binary-encounter-Bethe (BEB) theory on Hartree-Fock orbitals with an ωB97M-V threshold predicts that gaseous MgPhCl (name: chloro(phenyl)magnesium) (remark: this method missed its lab check) has a peak total electron-impact ionization cross section of 18.4 Å².
binary-encounter-Bethe (BEB) theory on G0W0 levels//ωB97X-D3(BJ) predicts that gaseous ReOF5 (name: pentafluorooxorhenium) (remark: not checked against measurements) has a peak total electron-impact ionization cross section of 11.2 Å² and an electron energy at the peak of the ionization cross section of 116 eV.
binary-encounter-Bethe (BEB) theory on G0W0 levels//ωB97X-D3(BJ) gives gaseous RhF6 (name: rhodium hexafluoride) (remark: not checked against measurements) a peak total electron-impact ionization cross section of 11.6 Å² and an electron energy at the peak of the ionization cross section of 118 eV.
binary-encounter-Bethe (BEB) theory on G0W0 levels//ωB97X-D3(BJ) predicts that gaseous ZnCl2(PH3) (name: dichloro(phosphine)zinc) (remark: this method missed its lab check) has a peak total electron-impact ionization cross section of 14.6 Å².